First-principles data

HSE06//r2SCAN+rVV10 gives Si(111)(2×2) + 3.9 F/nm², adsorbed on the bare adatom–rest-atom surface (periodic surface cell, 1.53 nm² in area) (remark: r2SCAN+rVV10 missed its lab check on level shifts) a vacuum level shift relative to the unmodified surface, referenced to the electrostatic potential deep in the slab of 0.79 eV.
rev-vdW-DF2//r2SCAN+rVV10 predicts that initially bare rutile GeO2(110), after replacing 2.8 O per nm² by S (periodic surface cell, 1.07 nm² in area) (remark: sensitive to the slab's thickness) has a vacuum level shift relative to the unmodified surface, referenced to the electrostatic potential deep in the slab of -0.12 eV.
HSE06//r2SCAN+rVV10 predicts that HF-exposed β-Si3N4(0001) with 6.0 NH2/nm² and 6.0 NH/nm², after 0.7 HF/nm² had adsorbed (periodic surface cell, 1.50 nm² in area) has a vacuum level shift relative to the unmodified surface, referenced to the electrostatic potential deep in the slab of 0.27 eV.